{"formula": "diffusion of Zn in the plane of the coincidence interface of Cu(111) with Si-terminated 3C-SiC(111)", "case": "domain-matched at 13:9 surface unit cells, 13.9° twist, SiC carrying strains of -1.4% and -1.4%", "xc": "RPBE", "remark": "the same calculation in r2SCAN missed its lab check; an idealized interface", "migration energy of the substitutional zinc–copper vacancy complex along [1̄01] [eV]": 0.57, "migration energy of the substitutional zinc–copper vacancy complex along [12̄1] [eV]": 0.57}